First-principles data

Crystal & Space group & Theory & Offset of the lowest direct gap above the band gap calculated with DD-RSH-CAM [eV] \\
\hline
zircon-type HfSiO4 & - & DD-RSH-CAM with spin-orbit coupling & 0.42 \\
Hg2ZnS3 & Cmc21 & DD-RSH-CAM with spin-orbit coupling & 0.00 \\
Bi2In4Se9 & P2_1/m & DD-RSH-CAM with spin-orbit coupling & 0.07 \\
CdHfO3 & Pnma & DD-RSH-CAM with spin-orbit coupling & 0.00 \\
Ti(CO3)2 & P2_1/c & DD-RSH-CAM & 0.15 \\
NbRhSn half-Heusler & - & DD-RSH-CAM with spin-orbit coupling & 0.08 \\
Mg4V2O9 & P-3c1 & DD-RSH-CAM & 0.00 \\
K2SiAs2 & Ibam & DD-RSH-CAM with spin-orbit coupling & 0.38 \\
3R β-CuSCN & R3m & DD-RSH-CAM with spin-orbit coupling & 0.34 \\
cubic SrTiO3 & Pm-3m & DD-RSH-CAM with spin-orbit coupling & 0.41 \\
Mg3Nb6O11 & P-3m1 & DD-RSH-CAM with spin-orbit coupling & 0.50 \\
InSeS & P2_1/c & DD-RSH-CAM with spin-orbit coupling & 0.35 \\
Zn5In2S8 & I-4m2 & DD-RSH-CAM with spin-orbit coupling & 0.00 \\
scheelite-type HfGeO4 & - & DD-RSH-CAM with spin-orbit coupling & 0.05 \\
ilmenite CdTiO3 & R-3 & DD-RSH-CAM with spin-orbit coupling & 0.08 \\
Ge4SeS3 & P-1 & DD-RSH-CAM with spin-orbit coupling & 0.01 \\
SrSnO3 & R-3 & DD-RSH-CAM with spin-orbit coupling & 0.31 \\
La2Sb3O9H3 & Pnma & DD-RSH-CAM with spin-orbit coupling & 0.01 \\
BiMg2VO6 & Cmcm & DD-RSH-CAM with spin-orbit coupling & 0.01 \\
La2HgO4 & C2/m & DD-RSH-CAM with spin-orbit coupling & 0.21 \\
SrBi2O6 & P-31m & DD-RSH-CAM with spin-orbit coupling & 0.16 \\
Ba2TaN3 & C2/c & DD-RSH-CAM with spin-orbit coupling & 0.01 \\
K2CuNbSe4 & Fddd & DD-RSH-CAM with spin-orbit coupling & 0.07 \\
HgCd3Se4 & P-43m & DD-RSH-CAM with spin-orbit coupling & 0.00 \\
ilmenite-type ZnGeO3 & R-3 & DD-RSH-CAM with spin-orbit coupling & 0.21 \\
Cd2SeS & Pna21 & DD-RSH-CAM with spin-orbit coupling & 0.00 \\
Ba5P2O2 & Ima2 & DD-RSH-CAM with spin-orbit coupling & 0.07 \\
InVO4 & I4_1/amd & DD-RSH-CAM with spin-orbit coupling & 0.00 \\
ScSbTe3 & P2_1/m & DD-RSH-CAM with spin-orbit coupling & 0.33 \\
KAg2SbS4 & P3_221 & DD-RSH-CAM with spin-orbit coupling & 0.15 \\
alpha-P4S4 & C2/c & DD-RSH-CAM & 0.04 \\
HgZn4Se4S & Imm2 & DD-RSH-CAM with spin-orbit coupling & 0.00 \\